Simulation summary

r2SCAN gives the Co_Al-N_i pair in Al (space group #225) (periodic simulation cell of 108 sites) a Co-N distance (in the most stable configuration found) of 4.30 Å.